Calculations on Ta3Mn8In [P3m1] with r2SCAN meta-GGA yield a K0 of 104 GPa.
Calculations on C4H7N7O4 [P-1] with r²SCAN+rVV10 yield a mean C Bader volume of 6.8 Å3, a mean H Bader volume of 4.5 Å3, a mean O Bader volume of 15.5 Å3 and a mean N Bader volume of 11.1 Å3.
With r²SCAN+rVV10, we obtain for ZrF4·3H2O [P-1] an E_above_hull of 0.0 meV per atom, a cohesive energy (E_coh) of 4.45 eV atom⁻¹ and a D_calc of 2.94 g/cc. In the lab, it shows a density of 2.792 g/cm³ (single crystal).
With r2SCAN meta-GGA, we obtain for MoFeSn [F-43m] an occupation n_5p per Sn atom of 2.9 and an occupied Sn 5p band center relative to the valence band maximum of -3.04 eV.
Calculations on Sc4IrPt3 [Pmmm] with r2SCAN meta-GGA yield a real part of the dielectric constant at a wavelength of 633 nm of -7.8 and an imaginary part of the relative permittivity at 633 nm of 8.5.
Calculations on La6Co2Ir [P-31m] with r²SCAN+rVV10 yield a resistivity × MFP, worst axis of 19.2 ×10⁻¹⁶ Ω m² and a transport spin polarization of 1 %.
With HSE06 hybrid DFT, we obtain for CaCuGe2O6 [P21/c] a maximum magnitude of the atomic-sphere moment μ(Cu) of 0.76 Bohr magnetons.
With r2SCAN meta-GGA, we obtain for DyAuSn [P63mc] a bare Drude plasma energy of 1.64 eV, a lowest of the three principal unscreened plasma energies of 1.09 eV, a lowest bulk plasmon energy of 13.43 eV, an αs (opaque sample) of 49 %, a VLT (10 nm film) of 14 % and an energy width ΔE of the hyperbolic window of 0.00 eV.
With r2SCAN meta-GGA, we obtain for KTlF4 [P31] an E_f of -2.42 eV atom⁻¹.
Calculations on Ba4LaPd3O12 [C2/m] with r2SCAN meta-GGA yield a distance between the nearest palladium and oxygen atoms of 1.94 Å, a distance between the nearest lanthanum and oxygen atoms of 2.31 Å and a distance between the nearest barium and oxygen atoms of 2.72 Å.
Calculations on HgIn4Te2Se [P2/m] with r²SCAN+rVV10 yield a distance between the nearest indium and selenium atoms of 2.90 Å, a distance between the nearest mercury and indium atoms of 2.93 Å and a distance between the nearest indium and tellurium atoms of 3.10 Å.
With r2SCAN meta-GGA, we obtain for TiNbSi [P-62m] a K0 of 178 GPa.
Calculations on Y8AsP3S4 [R-3m] with r2SCAN meta-GGA yield a reflectance at a wavelength of 450 nm of 23 %, a reflectance at a wavelength of 550 nm of 15 %, a reflectance at a wavelength of 633 nm of 3 % and a reflectance at a wavelength of 650 nm of 4 %.
With r²SCAN+U+rVV10, we obtain for Ca3VI8 [R-3m] a magnetic moment per atom of 0.00 μB/atom.
With r2SCAN meta-GGA, we obtain for DyCoSi [Pnma] a distance between the nearest cobalt and silicon atoms of 2.38 Å and a distance between the nearest dysprosium and cobalt atoms of 2.81 Å.
With r2SCAN meta-GGA, we obtain for Sc2NiZnC [P4/mmm] a magnetic moment per atom of 0.00 μB/atom.